Simulation summary

NaLiB2C2 [P-6m2, no. 187], (4+4) SL | r²SCAN | crystal density: 2.461 g cm⁻³ | mean nearest-neighbour (NN) spacing: 1.899 Å | unit-cell edge length a: 2.774 Å | lattice constant c: 30.60 Å | mean interatomic distance between lithium and its 12 nearest neighbouring atoms: 2.371 Å | mean interatomic distance between sodium and its 12 nearest neighbouring atoms: 2.624 Å
TaRuSi [P-6m2, no. 187] | r²SCAN | crystal density: 11.66 g cm⁻³ | mean nearest-neighbour (NN) spacing: 2.554 Å | unit-cell edge length a: 4.191 Å | lattice constant c: 2.902 Å | mean interatomic distance between tantalum and its 14 nearest neighbouring atoms: 2.833 Å